Simulation summary

Compound & Case & Method & Remark & Result \\
\hline
(100)-oriented tetragonal ZrO2 film (P42/nmc) sandwiched between short-circuited tantalum-terminated TaN(111) electrodes & 8-cation-plane film at the polar phase's lattice, pseudocubic indices, 4-fold axis in-plane ∥ the polar phase's long axis, rock-salt TaN strained to fit the film, abrupt single-domain & LDA on r²SCAN+rVV10 geometries & not checked against measurements; an electrode reconstructed; a band edge may be pinned at the Fermi level & out-of-plane electric field in the film (magnitude) 1.0 MV/cm \\
a shorted capacitor of wurtzite Al0.67Sc0.33N (0001) between Mo(110) electrodes & 8 cation planes thick, ordered alloy with zigzag chains of the rarer cation, at -2% biaxial strain, bcc Mo strained to fit the film, abrupt single-domain model & TASK on r²SCAN+rVV10 geometries & not checked against measurements; the electrode is strained by up to 6.3% & out-of-plane electric field in the film (negative if it opposes the polarization) 3.9 MV/cm \\